With r²SCAN+U, we obtain for Bi3FeO6 (Cmc21) a magnetic moment of 0.00 μB/atom.
Calculations on B2 O6 Sn1 Zn1 (R3̄, rhombohedral) with HSE06 yield a calculated band gap of 5.14 eV.
With HSE06, we obtain for Sr3GaN3 (P63/m) a calculated least direct gap of 1.53 eV.
With r²SCAN, we obtain for Ca1 Ni2 P1 Si1 (P4/nmm, tetragonal) a volume of 14.3 Å³/atom.
Calculations on SbAsSe3 (Pnma) with HSE06 yield a calculated band gap of 0.97 eV.
With r²SCAN, we obtain for the (101̄2) surface of Sn4 Zr5 (P6₃/mcm, hexagonal) a work function of 3.75 eV.
Calculations on Dy1 Mg1 (Pm3̄m, cubic) with r²SCAN yield an energy given off on taking up N2 of 7.75 eV per molecule and a mass that the first step takes up as N2 of 5.0 %.
Calculations on N3 Sr1 W1 (P1, triclinic) with r²SCAN yield a magnetic moment of 0.00 μB/atom.
With OFR2, we obtain for Co3 Pa1 (Pm3̄m, cubic) a magnetic moment of 0.35 μB/atom.
With r²SCAN, we obtain for P6 Ra3 Si4 (P2₁/m, monoclinic) a magnetic moment of 0.00 μB/atom.
With r²SCAN, we obtain for Zr₂AlN MAX phase a shear modulus of 105 GPa and a Young's modulus of 255 GPa.
With r²SCAN, we obtain for Bi1 O6 Ru2 (P3̄1m, trigonal) a bulk modulus of 145 GPa.